DFT results

PW91 run on ordered Na0.5Li0.5C in No. 44 finished: atomic volume = 15.5 Å³/atom
BLYP run on WVO4 in No. 31, (010) biaxial strain, ε = +3% finished: total magnetic moment per atom = 0.30 Bohr magnetons per atom